| Formula | Symmetry | System | Method | Remark | Result |
|---|---|---|---|---|---|
| Ga4Ni3Y2Zn | P-4m2 | neutral Ni on the Y site (Ni_Y), relative to the pure elements, supercell of 30 atoms | SevenNet-l3i5 (machine-learned potential) | - | defect formation energy 3.31 eV |
| SSc6Se5 | C2/m | neutral Sc on the Se site (Sc_Se) (site 2 of 3), relative to the pure elements, supercell of 36 atoms | MACE-MPA-0 (machine-learned potential) | - | defect formation energy 5.22 eV |
| Al3B5N5P3 | Cm | neutral B-site vacancy (V_B) (site 1 of 5), simulation box of 32 atoms | r2SCAN+D3(BJ)-ATM | doubtful: the cell, or its vacuum, may be too small for this result | net spin moment of the cell 0.500 μB; largest spin moment on one atom 0.153 μB |
| AlIrTh | P31m | Ru-on-Ir substitution (Ru_Ir) (next to 3 Al and 6 Th), sublattice concentration 1/9 | PBEsol | - | substitution energy 0.89 eV |
| Co3NiPd4 | P-6m2 | - | HSE06 | - | density of states within about 0.4 eV of the Fermi level 0.428 states/eV per atom; spin polarisation near the Fermi level -47.31 %; largest spin moment on one atom 2.376 μB |
| Ta2MoRh9 | P4/mmm | neutral Mo vacancy, 48-atom cell | r2SCAN | - | density of states within about 0.4 eV of the Fermi level 0.639 states/eV per atom |
| ordered Sr0.75Ca0.25Al2 | Cm | neutral Al-site vacancy (V_Al) (site 2 of 4), relative to the pure elements, supercell of 36 atoms | PBEsol | - | defect formation energy 1.33 eV |
| NiTi(100) surface | Pnma | d_slab = 10.2 Å | MEAM (force field) | - | surface energy 2.74 J/m2 |
| Bi2S3Sb4Te6 | Cm | - | GLLB-SC | - | theoretical band gap 0.66 eV |
| ordered GeTe0.25Se0.75 | Pm-3m | - | rev-vdW-DF2 | - | energy of formation -0.18 eV/atom |
| SSc2Si | - | (11-20) slab, approx. thickness: 7 Å, orientation: {110} (parent cubic basis), substitution: Ga for outermost Sc | PBEsol | - | density of states within about 0.2 eV of the Fermi level 0.355 states/eV per atom |
| BaAu3Si | C2/m | neutral Au vacancy (8-fold site), 30-atom cell, from the pure elements | HSE06 | doubtful: it includes the strain energy of another functional's geometry | defect formation energy 0.33 eV |
| BaBr3Rb | Pmmn | Ca-on-Rb substitution (Ca_Rb), sublattice concentration 1/6 | r2SCAN+rVV10 | doubtful: it includes the strain energy of another functional's geometry | substitution energy 0.96 eV |
| Ag4SrZn | P-6m2 | Pd-on-Ag substitution (Pd_Ag) (8-fold site), sublattice concentration 1/24 | r2SCAN-L | doubtful: it includes the strain energy of another functional's geometry | substitution energy -0.62 eV |
| GeSi11 | Fmm2 | In-on-Si substitution (In_Si) (site 6 of 8), sublattice concentration 1/33 | HSE06 | doubtful | net spin moment of the cell 0.000 μB; largest spin moment on one atom 0.000 μB |
| D019 Ir3Mo | - | Sr-on-Mo substitution (Sr_Mo), sublattice concentration 1/6 | TPSS | doubtful: it includes the strain energy of another functional's geometry | substitution energy 3.18 eV |